Simulation summary

Crystal	Space group	Theory	Density of states within about 0.2 eV of the Fermi energy [states/eV per atom]
Pd$_{3}$Au$_{2}$AgIn$_{2}$	R3m, no. 160	AM05	0.361